Simulation summary

Compound & System & Method & Remark & Result \\
\hline
aqueous cleavage of the Si-O bond of Si(OH)2(O⁻)-OSiH3 (a cluster model of SiO2 in an alkali) by OH⁻ & associative pathway, 3 additional explicit waters, etchant concentration 1 mol/L & r2SCAN-D4/SMD//B3LYP-D4 & this method missed its lab check; the change with temperature is unreliable; continuum solvation is poor at so high a charge & log10 of the Eyring rate constant per bond (s⁻¹) at 80 °C and 1 M etchant 4.2 \\
silicon nitride wet-etch step in which water, aided by H$_3$PO$_4$, cleaves the Si-N bond of the model cluster Si(OH)$_3$-NH$_2$ in aqueous solution & associative pathway, 3 additional explicit waters, etchant concentration 1 mol/L & r2SCAN-D4/SMD//B3LYP-D4 & this method missed its lab check; the change with temperature is unreliable; ωB97M-V's Si-N barriers are far below those from measured etch rates & log10 of the Eyring rate constant per bond (s⁻¹) at 80 °C and 1 M etchant 5.9; log10 of the Eyring rate constant per bond (s⁻¹) at 160 °C and 1 M etchant 7.2 \\